We ran PBEsol on the band of the twist of SiH2 bonded to Cl and Ge (one mode per cell) at the reacting site after the step SiH2Cl2(g) → SiH2Cl* + Cl* (at two bonded surface atoms (bare Ge and bare Ge)) on H/Si(110) (H-capped everywhere but the reacting site) (1.3 nm² surface cell) (remark: not checked against measurements; the product may have lower forms; rough, from few k-points) and found that its infrared intensity per cell, sum of the two in-plane polarizations is 16 km/mol.

We ran scalar-relativistic MP2 on a free pair of neutral antimony and thallium atoms (lowest electronic state found, relative to the separated-atom limit) (remark: not checked against measurements) and found that its interatomic potential at 0.9 Å is 563.2 eV, its interatomic potential at 1 Å is 357.5 eV and its interatomic potential at 1.1 Å is 227.6 eV.

When an O atom (neighbours Ga at 1.77 Å (which has 4 O), Ga at 1.85 Å (4 O), Zn at 2.01 Å (4 O); 3.07 Å from the defect) at an O vacancy holding one H (charge +1; as H on metal; the missing O was bonded to 2 Ga and 1 Zn; nearest metals Ga at 1.8 Å, Zn at 1.8 Å, Ga at 2.9 Å, Zn at 3.8 Å and Ga at 3.9 Å) in InGaZnO4 (amorphous) is calculated with r²SCAN (remark: such values missed their lab check; a learned potential made the glass), the ¹⁷O quadrupole coupling C_Q (eQV_zz/h) is 5.01 MHz and the asymmetry parameter of the nuclear quadrupole interaction is 0.38.

We ran PBEsol on the hcp Ru(0001) / 7 atomic planes of Ta-terminated rock-salt TaN(111) / 3 atomic planes of hcp Ru(0001) / fcc Cu(111) junction (listed from the bottom up, matched at 12:9:12:13 surface cells, strained by up to 1.4%, each crystal's close-packed rows turned from the last one's by 30° then 30° then 16°) (remark: the same calculation in r2SCAN missed its lab check; an idealized interface; a lower structure may exist) and found that its work of adhesion per unit area between the lower ruthenium crystal and TaN is 6.04 J/m^2, its work of adhesion (between the TaN and the Ru) is 5.93 J/m² and its Ru/upper Cu interface work of adhesion is 3.62 J/m^2.

When the point defect C_P in zincblende InP (space group No. 216) (-1 charge state, excluding phonon scattering by free carriers) is calculated with PBEsol (partly with r²SCAN force constants) + T-matrix and Boltzmann transport (remark: the same calculation in r2SCAN missed its lab check on dopants that give free carriers; the defect's scattering is probably a little low), the lattice thermal conductivity (LTC) with 1 × 10^17 defects/cm^3 at T = 300 K is 51.1 W/(m·K), the k_L (300 K, defect conc. 1e18 cm⁻³) is 50.7 W/(m·K), the phonon thermal conductivity at 300 K and a defect density of 1 × 10¹⁹ cm⁻³ is 47.5 W/(m·K), the κ_ph (T = 300 K, N_def = 1 × 10²⁰ cm⁻³) is 33.3 W/(m·K) and the lattice thermal conductivity at 300 K for a defect concentration of 1 × 10²¹ cm⁻³ is 16.9 W/(m·K).

We ran HSE06 (partly with r²SCAN force constants) + T-matrix and Boltzmann transport on the point defect Fe_i in cubic C (space group No. 227) (defect conc. 1E20/cm³, zero charge, 2 unpaired e⁻) (remark: the same calculation in r2SCAN missed its lab check; leaves out scattering by the defect's spin or reorientation; from a small supercell, whose images affect the defect strongly) and found that its lattice thermal conductivity reduction at 300 K is 84 % and its Δ(1/κ) at 300 K is 2.0 m K/kW.

When the point defect Cl_i in alpha-AlF3 (space group No. 167) is calculated with HSE06 (remark: a lower state may be missing; the guest may have taken a host atom's site; this method missed its lab check), the lowest thermodynamically stable charge state is -1 e.

We ran r²SCAN+rVV10 on Pca2₁ Hf0.5Zr0.5O2 with 6.25% La on cation sites, compensated by vacancies on 1.56% of O sites ((111)-oriented film at +3% epitaxial strain, biaxial, one Hf15Zr15La2O63 special quasirandom structure, uniform switching through the t-phase) (remark: not checked against measurements; the tetragonal structure is distorted; the reversed state isn't stable) and found that its E_b to reach the tetragonal phase is 6.4 meV per formula unit.

When the reaction O-H* + MoCl5 → O-MoCl4* + HCl at a full inhibitor layer of bis(dimethylamino)dimethylsilane (bound by SiMe2(NMe2)2 + H* → SiC4H12N* + C2H7N; 1.8 per nm²), less one molecule per cell, on amorphous Al2O3 film surface with an areal OH density of 7.2/nm² (surface cell area 1.11 nm²) is calculated with r²SCAN+rVV10 (remark: one patch of a glass that a learned potential made; the slab has a lower form), the reacting H–Cl bond distance at the saddle point is 1.51 Å, the reacting Mo–O bond distance at the saddle point is 1.88 Å, the reacting O–H bond distance at the saddle point is 1.25 Å and the reacting Mo–Cl bond distance at the saddle point is 2.92 Å.

We ran r²SCAN on t-phase HfO2 (P42/nmc) doped with 6.25% Ta (cation-site basis) and 3.12% N (anion-site basis) (fully relaxed, single Hf30Ta2O62N2 SQS) (remark: not checked against measurements; the tetragonal cell is distorted, and is tetragonal only on average) and found that its short lattice constant of the pseudocubic cell is 5.063 Å, its b_pc (a_pc ≤ b_pc ≤ c_pc) is 5.091 Å and its largest pseudocubic lattice parameter is 5.240 Å.

We ran r²SCAN+rVV10 on the W(CO)6 adsorption complex on clean Rh(111) (not dissociated, surface concentration 1.01E14 cm-2) (remark: at best metastable, as a reacted form is lower in r2SCAN+rVV10) and found that its substrate deformation energy E_def,sub is 0.00 eV, its distortion energy of the adsorbate, E_dist,ads is 0.02 eV, its interaction energy between the deformed adsorbate and the deformed surface is -0.65 eV and its E_ads,nl (nonlocal dispersion part of the adsorption energy) is -0.55 eV.

When an ordered monolayer of the silanetriol C2H8O3Si (O-H* + R-Si(OH)3 → O-Si(OH)2R* + H2O, R = ethyl) on α-cristobalite SiO2(101) with 4.9 single silanols per nm² (2.45 molecules per nm², 1 per cell) is calculated with BEEF-vdW on rev-vdW-DF2 geometries (remark: not checked against measurements; the silanes aren't cross-linked), the energy change per molecule on reaction of the gas with the uncoated surface (negative if energy is released) is -0.74 eV.